DFT results

At the HSE06 level, monoclinic Ca2TiSnPN3 [Pm] (remark: doubtful: it includes the strain energy of another functional's geometry) shows an energy of formation of -0.77 eV/atom. At the GFN1-xTB (tight binding) level, monoclinic Al5InNP3As2 [Pm] shows a bulk modulus of 67 GPa. According to SCAN+rVV10, trigonal Rh4NiCu [P3m1] (-2.4% uniaxial strain along [0001], other dimensions held) has a net moment of 0.35 μB/atom. According to PET-OMat-S (machine-learned potential), rhombohedral Ba2Pd6SiAs [R-3m] has a shear modulus (Hill average) of 23.00 GPa, a Young's modulus (Hill average) of 63.16 GPa, an elastic constant C11 of 126.8 GPa, an elastic constant C12 of 69.04 GPa, an elastic constant C13 of 62.86 GPa and an elastic constant C33 of 108.5 GPa. At the PBEsol+D3(BJ) level, SrGa2 [P6/mmm] (+4.5% uniaxial strain along [1-100], other dimensions held) (remark: doubtful) shows an energy relative to the unstrained cell of 17.82 meV/atom. According to vdW-DF-C09, trigonal BaIrGeO6 [P312] (+1% biaxial strain in the (0001) plane) has a density of states within about 0.2 eV of the Fermi level of 0.677 states/eV per atom, a spin polarisation near the Fermi level of 33.29 % and a largest spin moment on one atom of 0.745 μB. At the LDA level, monoclinic Y3PS2 [C2/m] (C2/m order) (remark: doubtful: it includes the strain energy of another functional's geometry) shows an energy of formation of -2.13 eV/atom. At the SCAN+rVV10 level, tetragonal Ag6GeSO8 [I4_1/amd] (+3% shear strain between [100] and [001]) shows a calculated band gap of 0.00 eV. At the SevenNet-0 (machine-learned potential) level, tetragonal Y2Pt4ZnAl3 [P-4m2] (remark: without LO-TO splitting) shows a top optical phonon of 367 cm-1. At the PET-OMat-S (machine-learned potential) level, trigonal V3FeAl2C2 [P3m1] (+1% biaxial strain in the (0001) plane) shows an energy relative to the unstrained cell of 2.337 meV/atom and a mean in-plane stress, positive in tension of 3.146 GPa. According to PET-MAD-S 1.6 (machine-learned potential), tetragonal BaCaBi [P4/nmm] has a lowest optical phonon at the zone centre (negative if imaginary) of 43.20 cm⁻¹. According to HSE06, hexagonal Mg6NiGa2 [P-62m] has an elastic constant C44 of 28.54 GPa, a Poisson's ratio (Hill average) of 0.269, a longitudinal speed of sound in a polycrystal of 5.120 km/s, a transverse speed of sound in a polycrystal of 2.879 km/s and an elastic Debye temperature of 357.9 K. At the r2SCAN level, Ir7Sn [Fm-3m] shows a volume of 14.9 Å³/atom. At the MEAM (force field) level, orthorhombic VNi [Amm2] shows a volume of 12.6 Å³/atom. According to PET-OMat-S (machine-learned potential), trigonal Y2Pt4InGa [P-3m1] has a shear modulus (Hill average) of 41.26 GPa, a Young's modulus (Hill average) of 111.1 GPa, an elastic constant C11 of 185.9 GPa, an elastic constant C12 of 115.6 GPa, an elastic constant C13 of 78.45 GPa and an elastic constant C33 of 174.6 GPa. At the TASK level, triclinic C20H10N2 [P-1] shows a calculated smallest direct gap of 1.174 eV.